{"compound": "Ti3Sn", "space_group": "I4/mmm", "method": "GGA-PBEsol", "energy of formation [eV per atom]": -0.33}
{"compound": "PtPd8As2", "space_group": "C2/m", "method": "GGA-PBEsol", "energy of formation [eV per atom]": -0.24}